First-principles data

At the HSE03 level, GaAl3P2Bi2 (R3m, #160) (+1.5% biaxial strain in the (0001) plane) shows a strain energy of 4.483 meV/atom and a mean in-plane stress (negative in compression) of 1.829 GPa.
According to PBEsol, thortveitite-type In2Ge2O7 (C2/m) (+1.2% shear strain between [100] and [010]) has a strain energy of 0.280 meV/atom and a shear component of the stress tensor of 0.575 GPa.
According to optB88-vdW, SrCa2As2 (P-3m1) (+1.2% biaxial strain in the (0001) plane) has a strain energy of 1.903 meV/atom and a mean in-plane stress (negative in compression) of 0.820 GPa.
At the SevenNet-0 (machine-learned potential) level, B20 RuGe (P213) (+1% uniaxial strain along [110]) shows a strain energy of 0.190 meV/atom and an axial stress under uniaxial loading (tensile positive) of 0.509 GPa.